Simulation summary

We ran r²SCAN+rVV10 on the reaction GaMe3 → GaMe2* + Me* (dissociative adsorption) on bare m-HfO₂(1̄11) (simulation box cross-sectional area: 1.31 nm2) (remark: the saddle may be that of another motion) and found that its TS bond length of the new Ga-O bond is 1.84 angstrom, its TS bond length of the new C-Hf bond is 2.26 angstrom and its saddle-point distance R(Ga···C) of the bond broken in the reaction is 3.18 angstrom.